Within LDA, Ba/W co-doped tetragonal ZrO2 (P42/nmc) with 6.25% Ba and 6.25% W on the cation sites (zero pressure, one Zr28Ba2W2O64 SQS) (remark: the same calculation in r2SCAN+rVV10 missed its lab check; the tetragonal cell is distorted, and is tetragonal only on average) is found to have a mean static dielectric constant at fixed strain of 41.5, a lowest principal static dielectric constant at constant strain of 25.8, a median principal value of the static relative permittivity tensor, constant strain of 41.9 and a highest principal static k value at fixed strain of 56.8.
monoclinic (P21/c) ZrO2 with Ge on 6.25% of the cation sites (clamped to the polar phase's (111) plane at -1% biaxial strain, in its own lowest orientation, one quasi-random Zr30Ge2O64 cell) was studied in PBEsol (remark: not checked against measurements; the monoclinic phase is strongly distorted), where its mean static dielectric constant at fixed strain equals 24.5, its εzz(0) at fixed strain, z along the film normal, long axis ≈55° and twofold axis ≈55° from z, z within its acute angle equals 22.9, its mean optical dielectric constant equals 5.27, its lowest principal static dielectric constant at constant strain equals 17.8, its median principal value of the static relative permittivity tensor, constant strain equals 24.2 and its highest principal static k value at fixed strain equals 31.4.